DFT results

With binary-encounter-Bethe (BEB) theory on Hartree-Fock orbitals with an ωB97M-V threshold, we obtain for gaseous Ge(NCO)4 (name: tetrakis(isocyanato)germane) (remark: not checked against measurements) a total electron-impact ionization cross section at 12 eV of 0.0636 Å², a total electron-impact ionization cross section at 15 eV of 0.904 Å², a total electron-impact ionization cross section at 20 eV of 3.25 Å², a total electron-impact ionization cross section at 30 eV of 8.77 Å², a total electron-impact ionization cross section at 50 eV of 14.5 Å² and a total electron-impact ionization cross section at 70 eV of 16.6 Å².
Calculations on gaseous Zn(OH)2 (name: dihydroxozinc) with binary-encounter-Bethe (BEB) theory on Hartree-Fock orbitals with an ωB97M-V threshold (remark: not checked against measurements) yield a total electron-impact ionization cross section at 12 eV of 0.0942 Å², a total electron-impact ionization cross section at 15 eV of 0.638 Å², a total electron-impact ionization cross section at 20 eV of 1.78 Å², a total electron-impact ionization cross section at 30 eV of 3.63 Å², a total electron-impact ionization cross section at 50 eV of 5.52 Å² and a total electron-impact ionization cross section at 70 eV of 6.24 Å².
With binary-encounter-Bethe (BEB) theory on Hartree-Fock orbitals with an ωB97M-V threshold, we obtain for gaseous SnH3Cl (name: chlorotrihydridotin) (remark: not checked against measurements) a total electron-impact ionization cross section at 12 eV of 0.236 Å², a total electron-impact ionization cross section at 15 eV of 1.45 Å², a total electron-impact ionization cross section at 20 eV of 3.71 Å², a total electron-impact ionization cross section at 30 eV of 6.52 Å², a total electron-impact ionization cross section at 50 eV of 8.32 Å² and a total electron-impact ionization cross section at 70 eV of 8.41 Å².
With binary-encounter-Bethe (BEB) theory on Hartree-Fock orbitals with an ωB97M-V threshold, we obtain for gaseous BF3(py) (name: trifluoro(pyridine)boron) (remark: not checked against measurements) a total electron-impact ionization cross section at 12 eV of 0.131 Å², a total electron-impact ionization cross section at 15 eV of 0.757 Å², a total electron-impact ionization cross section at 20 eV of 2.75 Å², a total electron-impact ionization cross section at 30 eV of 7.34 Å², a total electron-impact ionization cross section at 50 eV of 12.2 Å² and a total electron-impact ionization cross section at 70 eV of 14.0 Å².
Calculations on gaseous IrO2Br (name: bromodioxoiridium) with binary-encounter-Bethe (BEB) theory on Hartree-Fock orbitals with an ωB97M-V threshold (remark: not checked against measurements; Hartree-Fock's electronic state may differ from DFT's) yield a total electron-impact ionization cross section at 12 eV of 0.177 Å², a total electron-impact ionization cross section at 15 eV of 0.980 Å², a total electron-impact ionization cross section at 20 eV of 2.99 Å², a total electron-impact ionization cross section at 30 eV of 6.24 Å², a total electron-impact ionization cross section at 50 eV of 9.15 Å² and a total electron-impact ionization cross section at 70 eV of 9.97 Å².
With binary-encounter-Bethe (BEB) theory on Hartree-Fock orbitals with an ωB97M-V threshold, we obtain for gaseous SnF(OH) (name: fluoro(hydroxo)tin) (remark: not checked against measurements) a total electron-impact ionization cross section at 12 eV of 0.182 Å², a total electron-impact ionization cross section at 15 eV of 0.693 Å², a total electron-impact ionization cross section at 20 eV of 1.91 Å², a total electron-impact ionization cross section at 30 eV of 3.85 Å², a total electron-impact ionization cross section at 50 eV of 5.52 Å² and a total electron-impact ionization cross section at 70 eV of 6.02 Å².
With binary-encounter-Bethe (BEB) theory on Hartree-Fock orbitals with an ωB97M-V threshold, we obtain for gaseous C2F5 (name: pentafluoroethyl radical) (remark: not checked against measurements) a total electron-impact ionization cross section at 12 eV of 0.0529 Å², a total electron-impact ionization cross section at 15 eV of 0.163 Å², a total electron-impact ionization cross section at 20 eV of 0.463 Å², a total electron-impact ionization cross section at 30 eV of 2.40 Å², a total electron-impact ionization cross section at 50 eV of 5.12 Å² and a total electron-impact ionization cross section at 70 eV of 6.44 Å².
Calculations on gaseous HfOBr2 (name: dibromooxohafnium) with binary-encounter-Bethe (BEB) theory on Hartree-Fock orbitals with an ωB97M-V threshold (remark: not checked against measurements; Hartree-Fock's electronic state may differ from DFT's) yield a total electron-impact ionization cross section at 12 eV of 0.153 Å², a total electron-impact ionization cross section at 15 eV of 2.01 Å², a total electron-impact ionization cross section at 20 eV of 5.29 Å², a total electron-impact ionization cross section at 30 eV of 9.15 Å², a total electron-impact ionization cross section at 50 eV of 12.0 Å² and a total electron-impact ionization cross section at 70 eV of 12.6 Å².
Calculations on gaseous MgBr(OH) (name: bromo(hydroxo)magnesium) with binary-encounter-Bethe (BEB) theory on Hartree-Fock orbitals with an ωB97M-V threshold (remark: not checked against measurements) yield a total electron-impact ionization cross section at 12 eV of 0.427 Å², a total electron-impact ionization cross section at 15 eV of 1.92 Å², a total electron-impact ionization cross section at 20 eV of 4.07 Å², a total electron-impact ionization cross section at 30 eV of 6.58 Å², a total electron-impact ionization cross section at 50 eV of 8.30 Å² and a total electron-impact ionization cross section at 70 eV of 8.47 Å².
With binary-encounter-Bethe (BEB) theory on Hartree-Fock orbitals with an ωB97M-V threshold, we obtain for gaseous CHBr3 (name: tribromomethane) (remark: not checked against measurements) a total electron-impact ionization cross section at 12 eV of 0.441 Å², a total electron-impact ionization cross section at 15 eV of 2.53 Å², a total electron-impact ionization cross section at 20 eV of 5.94 Å², a total electron-impact ionization cross section at 30 eV of 10.2 Å², a total electron-impact ionization cross section at 50 eV of 13.2 Å² and a total electron-impact ionization cross section at 70 eV of 13.6 Å².
Calculations on gaseous Pd(O2CH)2 (name: bis(formato)palladium) with binary-encounter-Bethe (BEB) theory on Hartree-Fock orbitals with an ωB97M-V threshold (remark: not checked against measurements; Hartree-Fock's electronic state may differ from DFT's) yield a total electron-impact ionization cross section at 12 eV of 0.251 Å², a total electron-impact ionization cross section at 15 eV of 0.933 Å², a total electron-impact ionization cross section at 20 eV of 3.01 Å², a total electron-impact ionization cross section at 30 eV of 7.07 Å², a total electron-impact ionization cross section at 50 eV of 11.2 Å² and a total electron-impact ionization cross section at 70 eV of 12.7 Å².
Calculations on gaseous As(CF3)2 (name: bis(trifluoromethyl)arsenic) with binary-encounter-Bethe (BEB) theory on Hartree-Fock orbitals with an ωB97M-V threshold (remark: not checked against measurements) yield a total electron-impact ionization cross section at 12 eV of 0.162 Å², a total electron-impact ionization cross section at 15 eV of 0.651 Å², a total electron-impact ionization cross section at 20 eV of 1.67 Å², a total electron-impact ionization cross section at 30 eV of 4.82 Å², a total electron-impact ionization cross section at 50 eV of 8.62 Å² and a total electron-impact ionization cross section at 70 eV of 10.2 Å².
Calculations on gaseous FeBr2 (name: iron dibromide) with binary-encounter-Bethe (BEB) theory on Hartree-Fock orbitals with an ωB97M-V threshold (remark: not checked against measurements; Hartree-Fock's electronic state may differ from DFT's) yield a total electron-impact ionization cross section at 12 eV of 0.449 Å², a total electron-impact ionization cross section at 15 eV of 2.43 Å², a total electron-impact ionization cross section at 20 eV of 5.27 Å², a total electron-impact ionization cross section at 30 eV of 8.55 Å², a total electron-impact ionization cross section at 50 eV of 10.8 Å² and a total electron-impact ionization cross section at 70 eV of 11.0 Å².
With binary-encounter-Bethe (BEB) theory on Hartree-Fock orbitals with an ωB97M-V threshold, we obtain for gaseous InCl2Br (name: bromodichloroindium) (remark: not checked against measurements) a total electron-impact ionization cross section at 12 eV of 0.116 Å², a total electron-impact ionization cross section at 15 eV of 1.75 Å², a total electron-impact ionization cross section at 20 eV of 5.12 Å², a total electron-impact ionization cross section at 30 eV of 9.19 Å², a total electron-impact ionization cross section at 50 eV of 12.5 Å² and a total electron-impact ionization cross section at 70 eV of 13.1 Å².
With binary-encounter-Bethe (BEB) theory on Hartree-Fock orbitals with an ωB97M-V threshold, we obtain for gaseous TiCl3(NH2) (name: amidotrichlorotitanium) (remark: not checked against measurements; Hartree-Fock's electronic state may differ from DFT's) a total electron-impact ionization cross section at 12 eV of 0.161 Å², a total electron-impact ionization cross section at 15 eV of 1.39 Å², a total electron-impact ionization cross section at 20 eV of 4.90 Å², a total electron-impact ionization cross section at 30 eV of 9.58 Å², a total electron-impact ionization cross section at 50 eV of 13.4 Å² and a total electron-impact ionization cross section at 70 eV of 14.3 Å².
With binary-encounter-Bethe (BEB) theory on Hartree-Fock orbitals with an ωB97M-V threshold, we obtain for gaseous CHClBr2 (name: dibromochloromethane) (remark: not checked against measurements) a total electron-impact ionization cross section at 12 eV of 0.302 Å², a total electron-impact ionization cross section at 15 eV of 2.09 Å², a total electron-impact ionization cross section at 20 eV of 5.18 Å², a total electron-impact ionization cross section at 30 eV of 9.21 Å², a total electron-impact ionization cross section at 50 eV of 12.3 Å² and a total electron-impact ionization cross section at 70 eV of 12.7 Å².
With binary-encounter-Bethe (BEB) theory on Hartree-Fock orbitals with an ωB97M-V threshold, we obtain for gaseous ZnCl2(NHMe2) (name: dichloro(dimethylamine)zinc) (remark: not checked against measurements) a total electron-impact ionization cross section at 12 eV of 0.663 Å², a total electron-impact ionization cross section at 15 eV of 2.57 Å², a total electron-impact ionization cross section at 20 eV of 6.11 Å², a total electron-impact ionization cross section at 30 eV of 11.3 Å², a total electron-impact ionization cross section at 50 eV of 15.8 Å² and a total electron-impact ionization cross section at 70 eV of 16.8 Å².
Calculations on gaseous WOCl4(OMe2) (name: tetrachloro(dimethyl ether)oxotungsten) with binary-encounter-Bethe (BEB) theory on Hartree-Fock orbitals with an ωB97M-V threshold (remark: not checked against measurements; Hartree-Fock's electronic state may differ from DFT's) yield a total electron-impact ionization cross section at 12 eV of 0.152 Å², a total electron-impact ionization cross section at 15 eV of 1.86 Å², a total electron-impact ionization cross section at 20 eV of 6.85 Å², a total electron-impact ionization cross section at 30 eV of 14.6 Å², a total electron-impact ionization cross section at 50 eV of 21.4 Å² and a total electron-impact ionization cross section at 70 eV of 23.1 Å².
Calculations on gaseous NiOF (name: fluorooxonickel) with binary-encounter-Bethe (BEB) theory on Hartree-Fock orbitals with an ωB97M-V threshold (remark: not checked against measurements; its ionization threshold is unsure; Hartree-Fock's electronic state may differ from DFT's) yield a total electron-impact ionization cross section at 12 eV of 0.00127 Å², a total electron-impact ionization cross section at 15 eV of 0.112 Å², a total electron-impact ionization cross section at 20 eV of 0.798 Å², a total electron-impact ionization cross section at 30 eV of 2.20 Å², a total electron-impact ionization cross section at 50 eV of 3.76 Å² and a total electron-impact ionization cross section at 70 eV of 4.46 Å².
Calculations on gaseous SiCl3I (name: trichloroiodosilane) with binary-encounter-Bethe (BEB) theory on Hartree-Fock orbitals with an ωB97M-V threshold (remark: not checked against measurements) yield a total electron-impact ionization cross section at 12 eV of 0.736 Å², a total electron-impact ionization cross section at 15 eV of 2.61 Å², a total electron-impact ionization cross section at 20 eV of 6.71 Å², a total electron-impact ionization cross section at 30 eV of 12.0 Å², a total electron-impact ionization cross section at 50 eV of 15.8 Å² and a total electron-impact ionization cross section at 70 eV of 16.3 Å².
Calculations on gaseous PdOF (name: fluorooxopalladium) with binary-encounter-Bethe (BEB) theory on Hartree-Fock orbitals with an ωB97M-V threshold (remark: not checked against measurements; Hartree-Fock's electronic state may differ from DFT's) yield a total electron-impact ionization cross section at 12 eV of 0.0242 Å², a total electron-impact ionization cross section at 15 eV of 0.346 Å², a total electron-impact ionization cross section at 20 eV of 1.56 Å², a total electron-impact ionization cross section at 30 eV of 3.63 Å², a total electron-impact ionization cross section at 50 eV of 5.71 Å² and a total electron-impact ionization cross section at 70 eV of 6.51 Å².
Calculations on gaseous AsOCl (name: chlorooxoarsenic) with binary-encounter-Bethe (BEB) theory on Hartree-Fock orbitals with an ωB97M-V threshold (remark: not checked against measurements) yield a total electron-impact ionization cross section at 12 eV of 0.108 Å², a total electron-impact ionization cross section at 15 eV of 0.801 Å², a total electron-impact ionization cross section at 20 eV of 2.53 Å², a total electron-impact ionization cross section at 30 eV of 4.97 Å², a total electron-impact ionization cross section at 50 eV of 7.04 Å² and a total electron-impact ionization cross section at 70 eV of 7.53 Å².
Calculations on gaseous ICl3 (name: iodine trichloride) with binary-encounter-Bethe (BEB) theory on Hartree-Fock orbitals with an ωB97M-V threshold (remark: not checked against measurements) yield a total electron-impact ionization cross section at 12 eV of 0.306 Å², a total electron-impact ionization cross section at 15 eV of 1.91 Å², a total electron-impact ionization cross section at 20 eV of 5.31 Å², a total electron-impact ionization cross section at 30 eV of 9.75 Å², a total electron-impact ionization cross section at 50 eV of 13.2 Å² and a total electron-impact ionization cross section at 70 eV of 13.7 Å².
With binary-encounter-Bethe (BEB) theory on Hartree-Fock orbitals with an ωB97M-V threshold, we obtain for gaseous GaMe2(OCH2CF3) (name: dimethyl(2,2,2-trifluoroethoxo)gallium) (remark: not checked against measurements) a total electron-impact ionization cross section at 12 eV of 0.228 Å², a total electron-impact ionization cross section at 15 eV of 0.957 Å², a total electron-impact ionization cross section at 20 eV of 3.63 Å², a total electron-impact ionization cross section at 30 eV of 8.63 Å², a total electron-impact ionization cross section at 50 eV of 13.7 Å² and a total electron-impact ionization cross section at 70 eV of 15.5 Å².